Within rev-vdW-DF2, Pb2NbO4 [I4/mmm] is found to have a cell volume per atom of 15.2 Å3/atom.
Within HSE, BaCaAl2O5 [#8] is found to have a lowest photon energy hν with α ≥ 10 μm⁻¹ of 5.499 eV, a R at 589 nm of 9.824 %, a refractive index at a wavelength of 589 nm of 1.913, an extinction coefficient k at 589 nm of 0.000, a refractive index at a wavelength of 193 nm of 2.166 and an extinction coefficient k at 193 nm of 0.206.
Na3Sc3Ga2N6 [#174] (+1.6% biaxial strain in the (0001) plane) was studied in r²SCAN, where its relative change in the (0001) interplanar spacing equals -0.721 %.
BaMg2P2O8 [#147] (-3% biaxial strain in the (0001) plane, other dimensions held) was studied in rSCAN, where its calculated min. direct gap equals 5.703 eV.